Relaxed structures from a DFT study of interstitial O near the interface of monoclinic ZrO2(001) on amorphous SiO2

They can include metastable forms and reference structures, such as a clean host or a free molecule. Learned potentials proposed many of the starting structures, and made any amorphous part.

A periodic cell (O357Si78Zr100, charge +2), relaxed in HSE06:
535
Lattice="11.6852 11.6515 0 -11.4247 11.6515 0 0 0 26.6745" pbc="T T T"
O 0.56 4.129 0.091
O 2.906 8.718 0.133
O -3.53 8.907 0.12
O 8.034 8.91 0.136
O -8.059 11.431 0.11
O 3.499 11.427 0.116
O 0.679 15.773 0.095
O 3.03 20.367 0.125
O -0.944 1.856 0.151
O 1.201 6.819 0.24
O -0.813 13.495 0.151
O 1.321 18.467 0.242
O -5.185 15.842 0.365
O 6.376 15.839 0.364
O 0.608 9.39 0.534
O 0.735 21.04 0.531
O -1.818 5.355 0.556
O -3.903 11.936 0.647
O -8.607 13.96 0.553
O 2.948 13.956 0.555
O -1.69 17.009 0.563
Zr -5.787 11.492 0.658
Zr 5.769 11.492 0.679
O 7.653 11.937 0.662
O -6.078 7.095 0.814
O 5.485 7.098 0.827
Zr 3.563 6.836 1.006
Zr -1.458 9.08 0.996
Zr 3.688 18.485 1.007
Zr -1.325 20.737 1.002
Zr 0.816 2.259 1.271
Zr -3.707 4.522 1.286
Zr 0.947 13.904 1.27
Zr -3.58 16.17 1.286
Zr -2.22 12.444 1.431
Zr 9.338 12.449 1.437
Zr -6.641 14.873 1.423
Zr 4.92 14.874 1.429
Zr 0.15 5.645 1.611
Zr -9.114 10.193 1.577
Zr 2.446 10.189 1.585
Zr 0.28 17.289 1.612
Zr -4.679 8.063 1.685
Zr 6.884 8.061 1.702
O 3.686 4.94 1.817
O -10.207 11.978 1.826
O 1.354 11.976 1.827
O 3.817 16.588 1.816
O -5.635 9.824 1.912
O 5.945 9.826 1.94
O -3.032 14.361 1.859
O 8.523 14.363 1.873
O -0.809 7.422 2.055
O -0.681 19.071 2.058
O -1.346 10.794 2.441
O 10.204 10.797 2.444
O -5.911 13.137 2.402
O 5.649 13.137 2.419
O -3.751 6.228 2.493
O -3.614 17.874 2.511
O 0.923 3.827 2.584
O -8.242 8.457 2.611
O 3.324 8.456 2.622
O 1.053 15.473 2.585
O -2.849 8.736 2.747
O -0.625 1.765 2.79
O 1.741 6.328 2.847
O 8.711 8.736 2.772
O -7.659 11.055 2.827
O 3.912 11.055 2.824
O -0.492 13.411 2.788
O 1.87 17.978 2.843
O -5.048 15.702 2.882
O 6.505 15.703 2.881
O -1.14 5.165 3.26
O 1.266 9.823 3.305
O -3.231 12.21 3.312
O 8.327 12.214 3.328
O -7.864 14.53 3.269
O 3.694 14.528 3.272
O -1.003 16.814 3.268
O 1.389 21.476 3.3
O -5.621 7.653 3.522
O 5.947 7.651 3.537
Zr 2.662 4.66 3.738
Zr -1.969 7.035 3.743
Zr -11.2 11.657 3.697
Zr 0.358 11.656 3.697
Zr -4.219 13.957 3.727
Zr 7.348 13.974 3.735
Zr 2.794 16.31 3.739
Zr -1.826 18.681 3.743
Zr -6.665 9.438 3.778
Zr 4.902 9.441 3.794
Zr -2.808 10.394 4.117
Zr 8.741 10.404 4.128
Zr -7.418 12.722 4.052
Zr 4.137 12.721 4.055
Zr -0.603 3.397 4.187
Zr -5.182 5.757 4.196
Zr 1.801 8.014 4.162
Zr -0.464 15.036 4.186
Zr -5.04 17.399 4.199
Zr 1.929 19.666 4.152
O 4.39 5.426 4.539
O -4.828 10.105 4.505
O 6.733 10.108 4.55
O -9.467 12.443 4.46
O 2.096 12.443 4.459
O 4.504 17.076 4.537
O -2.614 3.06 4.564
O -0.217 7.601 4.616
O -2.476 14.681 4.559
O -0.087 19.264 4.615
O 1.305 3.674 5.145
O -0.929 10.644 5.082
O 10.615 10.643 5.088
O -5.529 12.982 5.073
O 6.042 12.969 5.102
O 1.444 15.32 5.148
O -3.284 5.983 5.154
O -7.89 8.327 5.2
O 3.68 8.329 5.215
O -3.125 17.591 5.17
O -0.301 1.47 5.393
O -2.502 8.441 5.415
O -7.118 10.802 5.395
O 4.437 10.82 5.393
O -0.159 13.118 5.391
O -4.74 15.441 5.443
O 6.803 15.451 5.438
O 2.121 6.115 5.46
O 2.232 17.769 5.46
O -2.371 20.053 5.458
O -7.804 13.728 5.941
O 3.76 13.733 5.946
O -0.975 4.437 5.999
O 1.379 9.055 5.953
O -3.2 11.406 5.957
O 8.356 11.432 5.975
O -0.836 16.061 6.006
O 1.507 20.709 5.952
O -5.549 6.668 6.089
O 6.043 6.691 6.096
Zr 1.613 1.748 6.327
Zr -5.206 11.044 6.335
Zr 6.347 11.153 6.342
Zr 1.745 13.397 6.331
Zr -3.003 4.101 6.388
Zr 3.98 6.395 6.418
Zr -0.599 8.677 6.385
Zr -2.855 15.67 6.388
Zr 4.097 18.07 6.421
Zr -0.458 20.327 6.391
Zr -1.434 12.049 6.74
Zr 10.123 12.077 6.75
Zr -6.066 14.413 6.748
Zr 0.78 5.106 6.819
Zr -3.79 7.412 6.818
Zr -8.416 9.738 6.78
Zr 3.142 9.747 6.776
Zr 5.478 14.459 6.759
Zr 0.92 16.745 6.817
Zr -3.564 18.902 6.82
O 6.749 9.118 7.105
O -9.394 11.536 7.093
O 2.171 11.538 7.093
O 4.434 4.578 7.199
O -4.762 9.203 7.159
O -2.355 13.88 7.202
O 9.187 13.914 7.198
O 4.552 16.247 7.217
O -0.123 6.913 7.297
O -0.016 18.55 7.294
O -0.584 10.362 7.685
O -5.178 12.712 7.702
O 6.363 12.769 7.728
O -0.5 22.003 7.685
O 1.656 3.397 7.757
O -2.919 5.726 7.811
O -7.532 8.039 7.815
O 4.057 8.022 7.832
O 1.788 15.043 7.764
O -2.765 17.296 7.838
O 0.12 1.29 8.002
O -6.718 10.599 7.982
O 4.799 10.582 7.967
O 0.256 12.935 8.009
O 7.231 15.325 8.042
O 2.493 5.961 8.088
O -2.107 8.251 8.087
O 7.288 10.005 8.105
O -4.331 15.274 8.053
O 2.607 17.618 8.092
O -1.995 19.862 8.145
O 2.029 9.363 8.55
O 2.134 21.027 8.545
O -2.542 11.715 8.557
O 9.075 11.768 8.638
O -7.129 14.097 8.576
O 4.413 14.111 8.589
O -0.32 4.745 8.667
O -4.854 7.092 8.729
O 6.724 7.07 8.717
O -0.179 16.384 8.68
Zr -10.452 11.205 8.926
Zr 1.102 11.195 8.928
Zr 8.131 13.568 8.946
Zr 3.346 4.233 9.019
Zr 5.636 8.806 9.005
Zr -5.832 8.889 8.992
Zr -3.45 13.513 8.955
Zr 3.476 15.908 9.034
Zr -1.241 6.568 9.12
Zr -1.063 18.191 9.145
Zr -6.693 12.256 9.324
Zr 4.842 12.264 9.306
Zr 0.161 2.927 9.414
Zr -2.102 9.911 9.396
Zr 9.449 9.918 9.385
Zr 0.304 14.556 9.422
Zr -4.406 5.272 9.472
Zr 2.483 7.607 9.495
Zr -4.28 16.867 9.492
Zr 2.651 19.282 9.489
O -8.703 11.895 9.717
O 2.868 11.884 9.73
O -4.093 9.594 9.791
O -1.832 2.461 9.943
O -1.701 14.076 9.945
O -6.278 16.558 9.926
O 5.277 16.561 9.95
O 0.542 7.155 9.982
O 0.679 18.822 9.985
O -0.221 10.218 10.243
O -0.155 21.869 10.214
O -4.802 12.497 10.302
O 6.769 12.472 10.32
O 2.019 3.199 10.352
O -2.548 5.418 10.439
O -7.117 7.804 10.442
O 4.442 7.817 10.442
O 7.497 9.088 10.357
O 2.16 14.852 10.367
O 5.24 10.323 10.546
O -2.413 17.084 10.503
O 0.46 0.969 10.605
O -6.362 10.3 10.57
O 0.622 12.632 10.612
O -4.001 14.943 10.589
O 7.533 14.959 10.566
O 2.882 5.624 10.69
O 2.994 17.288 10.686
O -1.766 7.953 10.798
O -1.606 19.55 10.863
O -7.077 13.285 11.11
O 4.503 13.282 11.114
O 2.135 8.922 11.162
O -2.516 11.043 11.187
O 8.973 11.003 11.201
O 2.247 20.585 11.155
O -0.216 3.913 11.305
O -0.094 15.548 11.304
Zr -2.255 3.688 11.636
O -4.809 6.183 11.601
Zr 2.476 12.842 11.602
Zr -9.099 12.86 11.582
O -4.667 17.757 11.586
Zr 4.748 5.917 11.708
Zr -4.43 10.534 11.667
Zr 7.019 10.804 11.664
Zr -2.122 15.232 11.651
Zr 4.872 17.646 11.692
Zr 0.106 8.306 11.783
O 7.423 8.759 11.76
Zr -5.255 13.853 11.843
Zr 6.284 13.983 11.833
Zr 0.276 19.966 11.796
Zr 3.877 9.513 11.931
Zr -0.719 11.612 11.884
Zr 10.802 11.643 11.887
Zr -7.681 9.555 11.952
Zr 1.569 4.623 12.089
Zr 1.711 16.265 12.073
Zr -2.836 18.555 12.323
O -3.954 8.836 12.444
O -8.504 11.24 12.393
O 3.134 11.227 12.398
Zr -3.083 7.1 12.486
O 1.486 6.928 12.611
O -6.391 15.511 12.562
O 5.14 15.526 12.598
O 1.608 18.577 12.621
O -0.476 9.906 12.745
O -0.371 21.577 12.72
O 2.567 2.904 12.904
O -4.169 12.337 12.934
O 7.344 12.436 12.945
O -1.726 13.303 12.889
O 9.792 13.312 12.886
O 2.688 14.55 12.911
O -2.104 4.989 13.149
O -7.547 7.787 13.056
O 4.024 7.77 13.05
O -6.052 10.607 13.135
O -3.737 14.737 13.094
O 7.799 14.813 13.094
O -2.018 16.669 13.131
O 5.579 10.594 13.18
O 0.849 12.242 13.195
O -10.757 12.278 13.191
O 3.312 5.445 13.328
O -0.977 7.124 13.261
O 3.431 17.108 13.328
O -0.828 18.743 13.272
Si 2.734 6.937 13.637
Si -7.402 14.741 13.606
Si 4.131 14.743 13.634
Si 2.858 18.597 13.643
O 0.482 4.833 13.692
O -6.629 13.239 13.652
O 4.888 13.236 13.676
Si -3.133 13.362 13.718
Si 8.409 13.451 13.727
O 0.599 16.434 13.672
Si -0.871 5.632 14.004
Si -0.732 17.248 13.992
O -3.348 18.925 14.223
O 1.605 9.862 14.305
Si -6.37 11.694 14.293
Si 5.183 11.706 14.314
O 1.7 21.543 14.293
O -3.391 7.01 14.457
Si 0.845 11.328 14.523
Si -10.729 11.367 14.518
O 2.309 7.456 15.109
O -7.612 11.119 15.105
O -0.659 11.073 15.118
O 3.965 11.082 15.119
O 10.878 11.12 15.116
O -7.497 15.189 15.105
O 4.032 15.204 15.127
O 2.408 19.131 15.105
O -3.221 13.343 15.337
O 8.314 13.404 15.342
O -5.277 11.905 15.444
O 6.286 11.932 15.451
O -1.042 5.413 15.596
Si 1.631 8.851 15.592
O 9.047 9.252 15.613
O -0.926 16.998 15.573
Si 1.732 20.53 15.578
O -2.477 9.166 15.659
O -9.893 12.04 15.745
Si -3.136 19.464 15.742
O 1.675 12.009 15.752
Si -3.22 7.725 15.885
O 0.094 8.721 16.044
O 0.19 20.405 16.026
Si -1.09 9.844 16.102
Si -0.981 21.54 16.091
Si -8.633 11.199 16.339
Si 2.936 11.177 16.35
Si -4.531 13.04 16.305
Si 7.015 13.074 16.319
O 6.852 7.966 16.442
O -4.672 7.92 16.537
O -5.428 14.39 16.512
O 6.106 14.411 16.532
Si -6.824 15.238 16.562
Si 4.709 15.256 16.583
O 2.494 9.65 16.718
O -9.088 9.673 16.701
O 4.75 5.159 16.874
O 4.862 16.827 16.895
O -2.319 18.587 16.86
Si -1.178 5.876 17.139
O -2.401 6.926 17.055
Si -1.104 17.542 17.088
O -7.921 14.599 17.546
O 0.195 6.584 17.614
O -1.207 10.42 17.586
O 10.32 10.435 17.585
O -8.004 11.954 17.6
O 3.568 11.956 17.596
O 3.613 14.608 17.56
O 0.254 18.268 17.582
O 4.657 7.732 17.686
O -6.921 7.754 17.696
Si 6.155 8.365 17.837
O -4.212 12.411 17.753
O 7.337 12.426 17.758
Si -5.418 8.37 17.881
Si 4.229 6.194 18.015
O -5.201 9.96 17.982
O 6.376 9.954 17.972
Si 4.324 17.872 18.019
O 2.735 17.781 18.204
O -1.418 4.705 18.269
O 2.651 6.093 18.261
O -1.367 16.41 18.254
Si -8.35 13.318 18.414
Si 3.199 13.313 18.414
O 1.503 1.664 18.747
O 1.627 13.287 18.735
Si -4.482 11.167 18.789
Si 7.067 11.174 18.787
Si 1.285 18.113 18.817
Si 1.202 6.444 18.864
O 6.725 7.715 19.222
Si -1.424 10.702 19.15
Si 10.125 10.727 19.152
O 5.018 5.715 19.336
O -4.883 7.74 19.287
O -3.028 10.79 19.414
O 8.522 10.819 19.425
O 5.081 17.398 19.361
O -0.651 12.065 19.522
O 10.913 12.084 19.511
O 1.275 7.818 19.69
O -7.43 13.365 19.719
O 4.117 13.37 19.721
Si -0.651 16.076 19.712
O 1.357 19.47 19.669
Si -0.75 4.418 19.753
O 0.625 5.276 19.822
O 0.731 16.921 19.756
Si 0.386 1.481 19.91
O 5.986 11.497 19.942
Si 0.499 13.13 19.892
O -0.74 9.516 20.021
O -5.546 11.504 19.954
O -0.279 14.535 19.972
O -0.619 21.193 20.023
O -0.38 2.885 20.053
Si -5.404 6.478 20.149
Si 6.196 6.477 20.122
O -4.173 5.474 20.382
O -3.997 17.139 20.384
O -9.739 10.205 20.515
O 1.807 10.225 20.516
Si 0.706 9.025 20.573
Si 0.822 20.679 20.569
Si -6.59 12.449 20.74
Si 4.954 12.449 20.739
O -1.742 4.852 20.957
O -1.591 16.492 20.964
O 1.294 12.663 21.25
O -10.245 12.639 21.256
Si -3.204 5.017 21.591
O -6.049 6.868 21.592
O 5.528 6.879 21.555
Si -9.344 11.324 21.636
Si 2.193 11.346 21.635
O -7.741 11.643 21.59
O 3.799 11.656 21.594
O -5.618 13.419 21.575
O 5.937 13.407 21.575
Si -3.05 16.671 21.604
O 0.555 8.585 22.13
O -6.154 15.917 22.086
O 5.389 15.901 22.103
O 0.668 20.236 22.125
O -3.65 15.259 22.195
O 7.897 15.25 22.188
Si -5.159 14.689 22.435
Si 6.392 14.676 22.439
Si 5.1 5.773 22.66
O -3.212 6.193 22.733
Si 5.217 17.404 22.687
O -3.054 17.85 22.743
O -9.809 10.693 23.08
O 1.729 10.715 23.08
O 3.612 5.892 23.224
O 3.727 17.522 23.24
Si 0.775 9.434 23.487
Si 0.903 21.079 23.485
O -5.344 17.581 23.938
O -5.485 5.909 23.962
Si -4.069 6.65 24.046
O 6.214 14.142 23.969
O -5.344 14.155 23.965
Si -3.926 18.309 24.047
O -0.651 9.911 24.058
O -0.516 21.575 24.059
O -4.31 8.225 24.308
O 7.261 8.232 24.319
O -1.182 12.355 24.442
O 10.371 12.366 24.446
O -0.192 3.01 24.519
O 1.751 4.716 24.457
O -0.081 14.655 24.523
O 1.875 16.337 24.466
O -3.156 10.486 24.57
O 8.401 10.495 24.584
Si 3.263 5.211 24.658
O 1.374 8.508 24.675
O -7.866 13.118 24.68
O 3.697 13.107 24.686
Si 3.382 16.84 24.672
O 1.49 20.144 24.671
O -0.72 5.537 24.852
Si -1.634 10.86 24.891
Si 9.925 10.869 24.897
O -0.592 17.187 24.858
Si -6.583 14.112 24.978
Si 4.977 14.101 24.986
O -7.235 15.579 25.037
O 4.321 15.566 25.051
Si 0.368 4.392 25.154
Si 0.486 16.033 25.158
Si -0.344 1.635 25.306
Si -4.162 9.473 25.346
Si -0.215 13.276 25.305
O -3.295 6.075 25.354
Si 7.4 9.477 25.361
O -3.166 17.726 25.361
O 3.482 6.238 25.834
O -5.495 10.268 25.773
O 6.065 10.265 25.795
O -10.268 12.745 25.771
O 1.289 12.744 25.768
O 3.593 17.874 25.843
Si -1.764 6.252 25.851
Si -1.635 17.906 25.857
O -1.317 7.762 26.106
Si -8.631 12.765 26.068
Si 2.926 12.759 26.072
O -1.189 19.416 26.109
Si 1.409 8.301 26.273
Si 1.532 19.947 26.27
O -6.155 13.51 26.442
O -1.498 10.847 26.514
O 10.062 10.854 26.52
O 5.406 13.503 26.453
